With r2SCAN+rVV10, we obtain for wurtzite GaN with Lu on 16.7% of the cation sites ((0001) film at -1% biaxial strain, one quasi-random Ga40Lu8N48 cell) a mean net Bader charge of Ga of 1.65 e, a mean net Bader charge of Lu of 1.95 e and a mean net Bader charge of N of -1.70 e.
With r2SCAN+rVV10, we obtain for GaN in the flat-layer P6_3/mmc-type hexagonal structure (planarity imposed), 33.3% of cation sites occupied by In (clamped to the wurtzite phase's (0001) plane at -3% biaxial strain, one quasi-random Ga32In16N48 cell) a mean net Bader charge of Ga of 1.61 e, a mean net Bader charge of In of 1.60 e and a mean net Bader charge of N of -1.61 e.
Calculations on cubic rocksalt (B1) GaN with zinc and zirconium substituting 8.33% and 8.33% of the cations, respectively (stress-free, one quasi-random Ga40Zn4Zr4N48 cell) with r2SCAN+rVV10 yield a mean net Bader charge of Ga of 1.74 e, a mean net Bader charge of Zr of 2.40 e, a mean net Bader charge of Zn of 1.20 e and a mean net Bader charge of N of -1.75 e.
With r2SCAN+rVV10, we obtain for zinc- and hafnium-codoped wurtzite GaN, with 8.33% and 8.33% of cation sites occupied, respectively ((0001) film at 0% biaxial strain, one quasi-random Ga40Zn4Hf4N48 cell) a mean net Bader charge of Ga of 1.66 e, a mean net Bader charge of Zn of 1.12 e, a mean net Bader charge of Hf of 2.33 e and a mean net Bader charge of N of -1.67 e.